{"formula": "orthorhombic Au5Li6Na (011)", "sg": "Immm, no. 71", "xc": "r2SCAN meta-GGA", "γ_surf [J m⁻²]": 0.6}